{"compound": "clean (110) facet of W", "system": "reaction Mo(CO)6 → Mo(CO)5* + CO*, A = 1.13 nm², P = 10 Pa", "method": "transition-state theory on r²SCAN+rVV10", "remark": "this method missed its lab check on sticking probabilities; from a constrained structure, not a true saddle; with estimated vibrations", "log10 of the reverse rate constant in s⁻¹ (250 °C)": 6.7, "log10 of the reaction probability per collision (250 °C)": 0.0}